Simulation summary

With rMS-RPBEl, we obtain for MgCd3SeTe3 in P3m1 (+1.5% uniaxial strain along [11-20]) a cell volume per atom of 34.2 Å³/atom.
With PET-MAD-S 1.6 (machine-learned potential), we obtain for Tl<sub>3</sub>KF<sub>4</sub> in Pm a cell volume per atom of 20.8 Å³/atom.
With DFT-r2SCAN, we obtain for Zr4Si3Ge in Pm a cell volume per atom of 17.9 Å³/atom.
Calculations on Ni<sub>2</sub>ScB<sub>2</sub> in C2/c with DFT-r2SCAN yield a cell volume per atom of 11.0 Å³/atom.
Calculations on Ba<sub>2</sub>Cs<sub>2</sub>AsSb in P4mm (under 0.5 GPa pressure) with DFT-r2SCAN yield a cell volume per atom of 47.8 Å³/atom.
With DFT-r2SCAN, we obtain for La<sub>4</sub>Sr<sub>3</sub>O<sub>9</sub> in R3 a cell volume per atom of 18.7 Å³/atom.
With DFT-PBEsol, we obtain for ZrHfSr<sub>2</sub>O<sub>6</sub> in Cm a cell volume per atom of 15.0 Å³/atom.
Calculations on InKO<sub>2</sub> in Pna2<sub>1</sub> with TM yield a cell volume per atom of 17.0 Å³/atom.
Calculations on SiBiSe<sub>3</sub> in P-31m with HSE06+D3 yield a cell volume per atom of 28.0 Å³/atom.
With MS-PBEl, we obtain for Sc<sub>2</sub>O<sub>2</sub>Se in P-3m1 a cell volume per atom of 14.7 Å³/atom.
With OFR2, we obtain for GaTi<sub>4</sub>C<sub>2</sub>P in P-6m2 a cell volume per atom of 13.0 Å³/atom.
With BLYP, we obtain for La3In2 in Immm (-1.2% biaxial strain in the (010) plane) (remark: doubtful: it relaxed to a cell whose proportions differ from the given one's by over 8%) a cell volume per atom of 34.9 Å³/atom.